Calculations on the (100) surface of Mn3Co4Ga in I4/mmm (4.0 Å film) with PBEsol+DMFT yield a calculated band gap of 0.00 eV.
Calculations on the (110) tetragonal Mg3PtPd2 surface in No. 123 (12.7 Å thick film) with vdW-DF-cx (remark: doubtful: it includes the strain energy of another functional's geometry) yield a surface energy of 1.56 J/m².
Calculations on a neutral F interstitial in CrSb3S8 in R-3m (24-atom cell, from the pure elements) with DFT-LDA (remark: doubtful: it includes the strain energy of another functional's geometry) yield a formation energy of -1.82 eV.
With r2SCAN meta-GGA, we obtain for the (110) tetragonal CaSc4Pd5 surface in No. 123 (4.7 Å thick film) a density of states within about 0.2 eV of the Fermi level of 0.658 states/eV per atom.
Calculations on the neutral La_Cu defect in tetragonal La4CuZn in No. 123 (24-atom supercell, referenced to the pure elements) with DFT (PBEsol) yield a formation energy of 0.70 eV.
Calculations on the Zn_Ga defect (site 3 of 3) in orthorhombic Ga5Al2As7 in No. 44 (site fraction 1/10) with r²SCAN+rVV10 yield a substitution energy of 0.89 eV.
With DFT (PBEsol), we obtain for the Ba_La defect in cubic SrLa2O4 in No. 227 (site fraction 1/8) a substitution energy of 4.26 eV.
With optB86b-vdW, we obtain for tetragonal MgSc2Pd3 in No. 123 a density of states within about 0.4 eV of the Fermi level of 0.567 states/eV per atom.